single N$_2$ molecule on unsupported monolayer h-BN with a naphthalene-shaped ten-atom nanopore whose 8 edge atoms are singly H-passivated, the relaxed defect's two sides differ, and one is called the upper, in its physisorption well on the upper side on the way in
functional: HSE06-D3(BJ) on r2SCAN+rVV10 geometries
calculated gap between the filled and empty levels at Γ (in a periodic sheet of 94 atoms): 5.34 eV